DFT results

We ran PET-MAD-S 1.6 (machine-learned potential) on S substituting for As (site 2 of 2) in Ga6P3As2Sb (space group Cm) (1 in 6) and found that its ΔE<sub>sub</sub> is -0.19 eV.
When vanadium incorporated on the niobium sublattice in Ru<sub>2</sub>NbTi (space group No. 123) (substituted fraction x = 1/8) is calculated with r2SCAN meta-GGA, the ΔE<sub>sub</sub> is 0.02 eV.